Task: estimate the ωB97M-V/SMD//B3LYP-D4 with 12 explicit outer waters result for the aqueous equilibrium [GeF2(OH)2(H2O)2] + HF ⇌ [GeF3(OH)(H2O)2] + H2O (remark: not checked against measurements, and ωB97M-V/SMD's mean absolute error on binding constants is 1.8 log units).
Answer: decimal logarithm of the equilibrium constant K at 25 °C 5.6 and standard Gibbs free energy change for the reaction at 25 °C -31.7 kJ mol⁻¹

Task: estimate the harmonic transition-state theory on RPBE//rev-vdW-DF2 result for CHOH(ads) → COH(ads) + H(ads) on the Ni(111) surface.
Answer: log₁₀ of the forward rate constant k_f (s⁻¹) at 200 °C 12.5, log₁₀ of the forward rate constant k_f (s⁻¹) at 300 °C 12.6, log₁₀ of the forward rate constant k_f (s⁻¹) at 400 °C 12.7 and log10(k_rev/s⁻¹) at 300 °C, per site at unit coverages 5.6

Q: What does detailed balance with unit sticking on RPBE//rev-vdW-DF2 give for SiHF3 adsorbed on Si/Ti-terminated C54-TiSi2(131) (axes a < b < c) (remark: the same calculation in rev-vdW-DF2 missed its lab check on binding energies; some starts fell apart, so it may be short-lived)?
A: The log10 of the desorption rate constant in s⁻¹ at 200 °C is 12.0, the log10 of the desorption rate constant in s⁻¹ at 300 °C is 12.7 and the log10 of the desorption rate constant in s⁻¹ at 400 °C is 13.2.

Task: estimate the r2SCAN+rVV10 result for HfCl4 on the bare GaP(110) surface (coverage 0.80 per nm², intact) (remark: this method missed its lab check).
Answer: adsorption energy E_ads (negative = exothermic) -1.47 eV

Q: What does detailed balance with unit sticking on r2SCAN+rVV10//rev-vdW-DF2 give for the cyclo[CH2CH2CH2CH2CH2CH2] surface species on tungsten (110) (remark: the same calculation in rev-vdW-DF2 missed its lab check on binding energies)?
A: The log10 of the desorption rate constant in s⁻¹ at 200 °C is 7.1, the log10 of the desorption rate constant in s⁻¹ at 300 °C is 8.5 and the log10 of the desorption rate constant in s⁻¹ at 400 °C is 9.5.

Q: What does scalar-relativistic r2SCAN give for the isolated neutral He–Ge diatomic system (lowest electronic state found, spin-unrestricted)?
A: The excess of α over β electrons at an interatomic distance of 0.7 Å is 2, the excess of α over β electrons at an interatomic distance of 0.8 Å is 2, the excess of α over β electrons at an interatomic distance of 0.9 Å is 2, the excess of α over β electrons at an interatomic distance of 1 Å is 2, the excess of α over β electrons at an interatomic distance of 1.1 Å is 2 and the excess of α over β electrons at an interatomic distance of 1.2 Å is 2.

Q: What does B2GP-PLYP-D3(BJ)//ωB97X-D3(BJ) give for the gas-phase dissociation PH2(NMe2) → PH2 + NMe2 (remark: not checked against measurements)?
A: The bond dissociation energy D_0 is 2.76 eV.

Task: estimate the r2SCAN+rVV10 result for SrTiO3 perovskite with 2 Ga on Ti sites and 1 oxygen vacancy per 8 f.u. (lowest arrangement found, stress-free, space group Pmm2, pseudocubic axes a ≤ b ≤ c) (remark: not checked against measurements; its symmetry isn't settled).
Answer: cell length a 3.881 Å, lattice parameter b 3.883 Å, lattice parameter c 3.902 Å, unit-cell volume per formula unit (V/Z) 58.80 Å^3 and average bond angle at anions shared by neighboring octahedra 173.7 degrees